Computed values

* SrLa2Co2ThO8 (space group P4/mmm, #123), (103) facet: DFT-r2SCAN ionization energy 4.18 eV
* Pt2Zn intermetallic (space group Pmma, #51), (201) facet: DFT-PBEsol surface energy 1.77 J/m²
* Y4N2Te3 (space group C2/m, #12): DFT-r2SCAN bulk modulus 57 GPa
* NaTcO3 (space group Pnma), (100) surface: PET-MAD, on structures that it relaxed and DFT didn't (remark: on (100), next to O) energy of H2's fragments side by side by a learned potential, which relaxed the structures 1.97 eV